Simulation summary

* rhombohedral Bi2Sb2STe5 (space group R3m): r2SCAN+D3(BJ) formation energy -0.2 eV/atom
* 3R-MoS2 (space group R3m): non-SCC DFTB+LJ (tight binding) theoretical band gap 1.9 eV
* tetragonal Y2Ni3ZnGe4 (space group P-4m2), pressure: 16 GPa: DFT-r2SCAN density of states within about 0.2 eV of the Fermi level 0.299 states/eV per atom
* cubic La6InSe8 (space group Fm-3m): PBEsol+U density of states within about 0.4 eV of the Fermi level 0.409 states/eV per atom
* trigonal AlSiO3 (space group P-31m), ε = +2% along [1-100], all other strain components zero: DFT-HSE06 (remark: doubtful) electron effective mass 1.06 m_e
* tetragonal Rb2MgF2I2 (space group I4/mmm): SevenNet-0 (machine-learned potential) volume 29 Å³/atom
* W4Mo3 (space group I4/mmm), +2% uniaxial strain along [110]: EAM (force field) energy relative to the unstrained cell 7.072 meV/atom, uniaxial stress, positive in tension 7.170 GPa
* monoclinic MnGeSe4 (space group P2/m), FM ordering: DFT-HSE06 theoretical band gap 0.0 eV
* trigonal Hf3Ti2Se9Te (space group P3m1), pressure: 1.5 GPa: rev-vdW-DF2 density of states within about 0.4 eV of the Fermi level 0.272 states/eV per atom
* hexagonal SrCuSi (space group P63/mmc): DFT (LDA) (remark: doubtful: it includes the strain energy of another functional's geometry) formation energy -0.4 eV/atom
* VMo2O8 (space group P-3m1): MACE-MPA-0 (machine-learned potential) (remark: doubtful: it relaxed to a cell whose proportions differ from the given one's by over 8%) shear modulus (Hill average) 15.42 GPa, Young's modulus (Hill average) 37.00 GPa, Poisson's ratio (Hill average) 0.200, longitudinal speed of sound in a polycrystal 3.631 km/s, transverse speed of sound in a polycrystal 2.224 km/s, elastic Debye temperature 279.1 K
* hexagonal ScHfN (space group P-6m2), pressure: 2.5 GPa: PET-MAD-S 1.6 (machine-learned potential) volume 15 Å³/atom
* triclinic SrCaTi4O10 (space group P1), -3% biaxial (100) strain at constant perpendicular cell length: DFT-HSE06 theoretical smallest direct gap 4.635 eV, energy relative to the unstrained cell 20.13 meV/atom, mean in-plane stress, positive in tension -8.243 GPa
* tetragonal CsRbOsO4 (space group I-4), I-4 site ordering, fraction of unlike pairs = 100%: DFT-HSE06 lattice constant a 6.751 Å, lattice constant c 8.553 Å, density 4.026 g/cm³, mean distance to the nearest neighbour 2.109 Å
* cubic HfZrCo4 (space group F-43m): DFT-r2SCAN density of states within about 0.2 eV of the Fermi level 1.261 states/eV per atom
* Mn3Fe2IrSi6 (space group C2/m): DFT-PBEsol volume 11 Å³/atom
* orthorhombic Ta3W2Mo3 (space group Imm2): PET-MAD-S 1.6 (machine-learned potential) bulk modulus 183 GPa
* orthorhombic YAuOS (space group Cmme), +2% biaxial (001) strain at constant perpendicular cell length: GLLB-SC electron effective mass 1.30 m_e
* hexagonal MnTiZr6 (space group P-6m2): DFT-r2SCAN density of states within about 0.2 eV of the Fermi level 0.950 states/eV per atom, spin polarisation near the Fermi level 25.43 %, largest spin moment on one atom 3.972 μB
* zircon-type lutetium vanadate (space group I41/amd), (001)-plane biaxial strain: -3%: DFT-HSE06 lattice constant a 6.842 Å, lattice constant c 6.348 Å, density 6.481 g/cm³, mean distance to the nearest neighbour 1.773 Å, shortest distance from O to its first shell of neighbours 1.689 Å, longest distance from O to its first shell of neighbours 1.689 Å [measured: LuVO4 (zircon-type, I41/amd): density 6.266 g/cm³ (single crystal, 296 K, X-ray density, single-crystal X-ray diffraction); unstrained LuVO4 (zircon type, I41/amd): a = 7.024, c = 6.232 Å]
* trigonal Sr2BO3Br (space group P321): DFT-PBEsol electron effective mass 0.50 m_e
* monoclinic Sc6CN2 (space group C2/m): HISS density of states within about 0.2 eV of the Fermi level 0.461 states/eV per atom
* cubic W4Ta3Mo9 (space group Pm-3m), (110)-plane biaxial strain: +0.8%: DFT-r2SCAN density of states within about 0.4 eV of the Fermi level 0.428 states/eV per atom, energy relative to the unstrained cell 2.353 meV/atom, mean in-plane stress, positive in tension 3.252 GPa
* CsCrO2 (space group Fd-3m): DFT (LDA) theoretical band gap 0.0 eV